First-principles data

IrNi [P4/mmm, No. 123] / LDA / density of states within about 0.2 eV of the Fermi level 1.208 states/eV per atom / mean Fermi velocity 3.975 10⁵ m/s
TiBiFe2O6 [R3, No. 146], at 3 GPa / SCAN / density of states within about 0.2 eV of the Fermi level 0.754 states/eV per atom / spin polarisation near the Fermi level -26.75 % / largest spin moment on one atom 3.847 μB
Ni3Tl2S2 [R-3m, No. 166], +3% biaxial strain in the (10-10) plane / PBEsol / density of states within about 0.2 eV of the Fermi level 0.660 states/eV per atom / energy relative to the unstrained cell 8.365 meV/atom / mean in-plane stress, positive in tension 2.561 GPa
rutile-type iridium oxide, +1.5% biaxial strain in the (110) plane / PBEsol / density of states within about 0.2 eV of the Fermi level 0.509 states/eV per atom
CuOsCa2O6 [Fm-3m, No. 225], on the lattice of LiOsCa2O6 / r2SCAN / density of states within about 0.2 eV of the Fermi level 0.398 states/eV per atom / spin polarisation near the Fermi level 25.60 % / largest spin moment on one atom 0.976 μB
RhCo [P-6m2], +2.4% biaxial strain in the (10-10) plane / rSCAN / density of states within about 0.2 eV of the Fermi level 0.829 states/eV per atom / mean Fermi velocity 4.421 10⁵ m/s / spin polarisation near the Fermi level -51.82 % / largest spin moment on one atom 2.107 μB
BaAl4 [I4/mmm, No. 139] / PBE+D3(BJ) / density of states within about 0.2 eV of the Fermi level 0.265 states/eV per atom
BiTaSe4 [P-6m2, No. 187], +1.5% biaxial strain in the (0001) plane / rev-vdW-DF2 / density of states within about 0.2 eV of the Fermi level 0.782 states/eV per atom